First-principles data

compound & system & theory & remark & O 1s XPS binding energy shift vs. the mean over O atoms in the defect-free film [eV] \\
\hline
amorphous InGaZnO$_4$ (a-InGaZnO$_4$) & O atom (of a hydroxyl; neighbours Zn at 2.00 Å (which has 4 O), In at 2.17 Å (5 O); H at 0.970 Å; 0.97 Å from the defect) at interstitial H (charge +1; as a hydroxyl; nearest metals Zn at 2.4 Å, Ga at 2.5 Å, In at 2.8 Å, In at 2.9 Å and Zn at 2.9 Å) & r2SCAN ΔSCF & a learned potential made the glass; includes a lasting rearrangement of the glass; without the cell's charged background, about 0.2 eV higher per unit of positive charge & 1.32 \\